We ran r2SCANh on La8PdTa7O31F (space group #1) and found that its heat of formation is -3.36 eV atom⁻¹.
We ran optB86b-vdW on AuSb16F47 (space group P1) and found that its heat of formation is -2.32 eV atom⁻¹.
When AgSbS2 (phase not stated) is measured, the formation enthalpy is -103 kJ/mol (298 K, EMF). We ran r2SCAN+D4 on AgSbS2 (space group #62) and found that its heat of formation is -0.25 eV atom⁻¹.
When Cd12Zn4OTe15 (space group R3m) is calculated with HSEsol, the heat of formation is -0.55 eV atom⁻¹.
We ran r2SCAN+rVV10 on hexagonal close-packed La (no spin) and found that its heat of formation is 0.03 eV atom⁻¹.
When CoO2 (space group #162) is calculated with r2SCAN+U+rVV10, the heat of formation is -0.55 eV atom⁻¹.
When K2In(HF2)S2 (space group C2221) is calculated with r2SCAN+rVV10, the heat of formation is -1.80 eV atom⁻¹.
We ran r2SCAN on MgZn3O4 (space group P-43m) and found that its heat of formation is -1.93 eV atom⁻¹.
When Na2Mg5Al18O32F2 (space group #12) is calculated with r2SCAN, the heat of formation is -3.22 eV atom⁻¹.
When Ti3HCl5 (space group #157) is calculated with rev-vdW-DF2, the heat of formation is -1.39 eV atom⁻¹.
We ran r2SCAN+rVV10 on CsY10O10 (space group #139) and found that its heat of formation is -3.04 eV atom⁻¹.
We ran r2SCAN on Li59RhNb12O60 (space group P2/m) and found that its heat of formation is -2.44 eV atom⁻¹.
We ran r2SCAN on LuScC (space group #146) and found that its heat of formation is -0.48 eV atom⁻¹.
When K5SnO3 (space group #12) is calculated with r2SCAN+rVV10, the heat of formation is -1.34 eV atom⁻¹.
When NiZrTe2 (space group P3m1) is calculated with r2SCAN, the heat of formation is -0.88 eV atom⁻¹.
We ran r2SCAN on ScInGaO2 (space group #166) and found that its heat of formation is -2.13 eV atom⁻¹.